Calculated properties

[r2SCAN] tetragonal Y₅CuIn₄ (P4/mmm): states at the Fermi level = 0.58 per eV per atom
[r2SCAN] monoclinic Ca₅YbO₆ (C2/m): states at the Fermi level = 0.23 per eV per atom
[r2SCAN] orthorhombic Ca₂PdAu₃ (Pmm2): states at the Fermi level = 0.32 per eV per atom
[r2SCAN] orthorhombic Ti₃MoSn₂ (Cmmm): states at the Fermi level = 0.55 per eV per atom
[r²SCAN+U+rVV10] rhombohedral K₂LiNiBr₆ (R-3m): states at the Fermi level = 0.28 per eV per atom
[r2SCAN] tetragonal Ni₁₅PtZn₄ (P4/mmm): states at the Fermi level = 0.78 per eV per atom
[r2SCAN] rhombohedral SrAu₉Bi₂ (R-3m): states at the Fermi level = 0.36 per eV per atom
[r2SCAN] Cr5S8 (C2/m): states at the Fermi level = 0.20 per eV per atom
[r2SCAN] tetragonal CaIr₂Ga₂ (I4/mmm): states at the Fermi level = 0.32 per eV per atom
[r2SCAN] tetragonal Rb₂AcTa₂O₇ (I4/mmm): states at the Fermi level = 0.090 per eV per atom
[r2SCAN] orthorhombic VRu₃ (Pmm2): states at the Fermi level = 0.89 per eV per atom
[r2SCAN] orthorhombic Zr₂PtN (Cmcm): states at the Fermi level = 0.70 per eV per atom